DFT results

Within r2SCAN, Zn₁₅Ru₂La₂ [R3̄m, #166] is found to have a plasma frequency of 2.60 eV, a rms Fermi velocity of 3.97 ×10⁵ m/s, a resistivity times mean free path of 31.6 ×10⁻¹⁶ Ω m², a lowest plasma frequency of 2.23 eV, a highest plasma frequency of 3.23 eV and a resistivity times mean free path along best axis of 21.9 ×10⁻¹⁶ Ω m².
Within r2SCAN, AuYSi [Immm, #71] is found to have a plasma frequency of 3.11 eV, a rms Fermi velocity of 4.47 ×10⁵ m/s, a resistivity times mean free path of 26.1 ×10⁻¹⁶ Ω m², a lowest plasma frequency of 2.79 eV, a highest plasma frequency of 3.37 eV and a resistivity times mean free path along best axis of 18.9 ×10⁻¹⁶ Ω m².
Within r2SCAN, Cu₄La₅As₄O₄Cl₂ [I4/mmm, #139] is found to have a plasma frequency of 2.07 eV, a rms Fermi velocity of 4.70 ×10⁵ m/s, a resistivity times mean free path of 57.5 ×10⁻¹⁶ Ω m², a lowest plasma frequency of 0.02 eV, a highest plasma frequency of 2.54 eV and a resistivity times mean free path along best axis of 38.3 ×10⁻¹⁶ Ω m².
MoFe2Ge3 [Pmc21] was studied in r2SCAN, where its plasma frequency equals 2.54 eV, its rms Fermi velocity equals 3.11 ×10⁵ m/s, its resistivity times mean free path equals 27.8 ×10⁻¹⁶ Ω m², its lowest plasma frequency equals 1.76 eV, its highest plasma frequency equals 2.92 eV and its resistivity times mean free path along best axis equals 21.6 ×10⁻¹⁶ Ω m².
Within r2SCAN, Sn₂AsS [R3̄m, #166] is found to have a plasma frequency of 5.67 eV, a rms Fermi velocity of 7.64 ×10⁵ m/s, a resistivity times mean free path of 12.9 ×10⁻¹⁶ Ω m², a lowest plasma frequency of 5.63 eV, a highest plasma frequency of 5.68 eV and a resistivity times mean free path along best axis of 12.8 ×10⁻¹⁶ Ω m².
Within r2SCAN, Al₉Mn₂Ca [P6/mmm, #191] is found to have a plasma frequency of 2.89 eV, a rms Fermi velocity of 5.35 ×10⁵ m/s, a resistivity times mean free path of 35.2 ×10⁻¹⁶ Ω m², a lowest plasma frequency of 1.19 eV, a highest plasma frequency of 4.72 eV and a resistivity times mean free path along best axis of 14.2 ×10⁻¹⁶ Ω m².
Within r2SCAN, Zr₃O [R32, #155] is found to have a plasma frequency of 1.71 eV, a rms Fermi velocity of 2.39 ×10⁵ m/s, a resistivity times mean free path of 42.8 ×10⁻¹⁶ Ω m², a lowest plasma frequency of 1.39 eV, a highest plasma frequency of 2.20 eV and a resistivity times mean free path along best axis of 27.5 ×10⁻¹⁶ Ω m².
Al₆Ag₆Mg [P6/mmm, #191] was studied in r2SCAN, where its plasma frequency equals 4.84 eV, its rms Fermi velocity equals 8.76 ×10⁵ m/s, its resistivity times mean free path equals 19.5 ×10⁻¹⁶ Ω m², its lowest plasma frequency equals 4.79 eV, its highest plasma frequency equals 4.93 eV and its resistivity times mean free path along best axis equals 19.2 ×10⁻¹⁶ Ω m².
Within r2SCAN, Zn₃Ca₂ [Immm, #71] is found to have a plasma frequency of 4.88 eV, a rms Fermi velocity of 6.20 ×10⁵ m/s, a resistivity times mean free path of 13.8 ×10⁻¹⁶ Ω m², a lowest plasma frequency of 4.11 eV, a highest plasma frequency of 5.60 eV and a resistivity times mean free path along best axis of 10.9 ×10⁻¹⁶ Ω m².
Mn₄YB [P6/mmm, #191] was studied in r2SCAN, where its plasma frequency equals 2.48 eV, its rms Fermi velocity equals 1.99 ×10⁵ m/s, its resistivity times mean free path equals 21.2 ×10⁻¹⁶ Ω m², its lowest plasma frequency equals 1.30 eV, its highest plasma frequency equals 2.90 eV and its resistivity times mean free path along best axis equals 16.8 ×10⁻¹⁶ Ω m².
Within r2SCAN, AlAu₂Ba₂ [C2/m, #12] is found to have a plasma frequency of 2.52 eV, a rms Fermi velocity of 3.54 ×10⁵ m/s, a resistivity times mean free path of 30.5 ×10⁻¹⁶ Ω m², a lowest plasma frequency of 1.62 eV, a highest plasma frequency of 2.96 eV and a resistivity times mean free path along best axis of 24.4 ×10⁻¹⁶ Ω m².
GaAuSc₂ [Fm3̄m, #225] was studied in r2SCAN, where its plasma frequency equals 4.46 eV, its rms Fermi velocity equals 5.58 ×10⁵ m/s and its resistivity times mean free path equals 14.3 ×10⁻¹⁶ Ω m².
Within r2SCAN, Al₃Mn₃V₂ [Immm, #71] is found to have a plasma frequency of 3.08 eV, a rms Fermi velocity of 3.36 ×10⁵ m/s, a resistivity times mean free path of 19.3 ×10⁻¹⁶ Ω m², a lowest plasma frequency of 0.84 eV, a highest plasma frequency of 4.16 eV and a resistivity times mean free path along best axis of 11.9 ×10⁻¹⁶ Ω m².
Sn₂Ga₃ [R3̄m, #166] was studied in r2SCAN, where its plasma frequency equals 9.74 eV, its rms Fermi velocity equals 13.5 ×10⁵ m/s, its resistivity times mean free path equals 7.38 ×10⁻¹⁶ Ω m², its lowest plasma frequency equals 9.72 eV, its highest plasma frequency equals 9.75 eV and its resistivity times mean free path along best axis equals 7.28 ×10⁻¹⁶ Ω m².
Within r2SCAN+rVV10, Ba2VSe5 [Cm] is found to have a plasma frequency of 1.76 eV, a rms Fermi velocity of 4.04 ×10⁵ m/s, a resistivity times mean free path of 64.2 ×10⁻¹⁶ Ω m², a lowest plasma frequency of 0.18 eV, a highest plasma frequency of 2.98 eV and a resistivity times mean free path along best axis of 22.5 ×10⁻¹⁶ Ω m².
ZnPt₅Te [P4/mmm, #123] was studied in r2SCAN, where its plasma frequency equals 2.53 eV, its rms Fermi velocity equals 4.74 ×10⁵ m/s, its resistivity times mean free path equals 40.3 ×10⁻¹⁶ Ω m², its lowest plasma frequency equals 2.35 eV, its highest plasma frequency equals 2.61 eV and its resistivity times mean free path along best axis equals 36.3 ×10⁻¹⁶ Ω m².
Within r2SCAN, Y8RuAu2 [C2/m] is found to have a plasma frequency of 1.82 eV, a rms Fermi velocity of 2.30 ×10⁵ m/s, a resistivity times mean free path of 35.7 ×10⁻¹⁶ Ω m², a lowest plasma frequency of 1.62 eV, a highest plasma frequency of 1.98 eV and a resistivity times mean free path along best axis of 30.1 ×10⁻¹⁶ Ω m².
Within r2SCAN, SnZn₃Y₂ [Fmmm, #69] is found to have a plasma frequency of 3.48 eV, a rms Fermi velocity of 4.27 ×10⁵ m/s, a resistivity times mean free path of 18.8 ×10⁻¹⁶ Ω m², a lowest plasma frequency of 3.13 eV, a highest plasma frequency of 3.71 eV and a resistivity times mean free path along best axis of 16.0 ×10⁻¹⁶ Ω m².
Within r2SCAN, Sc4AsS4 [I4/m] is found to have a plasma frequency of 2.89 eV, a rms Fermi velocity of 4.87 ×10⁵ m/s, a resistivity times mean free path of 29.1 ×10⁻¹⁶ Ω m², a lowest plasma frequency of 2.74 eV, a highest plasma frequency of 3.19 eV and a resistivity times mean free path along best axis of 25.1 ×10⁻¹⁶ Ω m².
Ga₂InPtLa [P4/nmm, #129] was studied in r2SCAN, where its plasma frequency equals 4.59 eV, its rms Fermi velocity equals 6.75 ×10⁵ m/s, its resistivity times mean free path equals 16.2 ×10⁻¹⁶ Ω m², its lowest plasma frequency equals 2.72 eV, its highest plasma frequency equals 5.29 eV and its resistivity times mean free path along best axis equals 12.2 ×10⁻¹⁶ Ω m².
La2Ga2Sn [P4/mbm] was studied in r2SCAN, where its plasma frequency equals 2.37 eV, its rms Fermi velocity equals 3.82 ×10⁵ m/s, its resistivity times mean free path equals 39.4 ×10⁻¹⁶ Ω m², its lowest plasma frequency equals 1.80 eV, its highest plasma frequency equals 2.61 eV and its resistivity times mean free path along best axis equals 35.4 ×10⁻¹⁶ Ω m².
Sn₃AlPd₁₂ [P4/mmm, #123] was studied in r2SCAN, where its plasma frequency equals 3.05 eV, its rms Fermi velocity equals 3.06 ×10⁵ m/s, its resistivity times mean free path equals 19.5 ×10⁻¹⁶ Ω m², its lowest plasma frequency equals 2.74 eV, its highest plasma frequency equals 3.20 eV and its resistivity times mean free path along best axis equals 18.5 ×10⁻¹⁶ Ω m².
Within r2SCAN, NbCoP2 [Pnma] is found to have a plasma frequency of 3.09 eV, a rms Fermi velocity of 3.29 ×10⁵ m/s, a resistivity times mean free path of 18.1 ×10⁻¹⁶ Ω m², a lowest plasma frequency of 2.24 eV, a highest plasma frequency of 3.70 eV and a resistivity times mean free path along best axis of 12.8 ×10⁻¹⁶ Ω m².
Cs4Na3CeF12 [Im-3m] was studied in r2SCAN, where its plasma frequency equals 0.41 eV, its rms Fermi velocity equals 0.40 ×10⁵ m/s, its resistivity times mean free path equals 140 ×10⁻¹⁶ Ω m² and its spin polarisation of current equals -100 %.